First-principles data

Formula & Symmetry & System & Theory & Remark & Highest-frequency Γ mode without LO–TO splitting [1/cm] \\
\hline
magnesium selenide & P6$_3$mc & at the lattice parameters of MgS & MACE-MPA-0+D3(BJ) (machine-learned potential) & without LO-TO splitting & 393 \\
VNiSi & F$\bar{4}$3m & - & PET-OMat-S (machine-learned potential) & without LO-TO splitting & 335 \\
GeBiSbS4 & R3m & - & DFT-LDA & without LO-TO splitting & 284 \\
LaRh$_3$Si$_2$ & P6/mmm & - & DFT (PBEsol) & without LO-TO splitting & 404 \\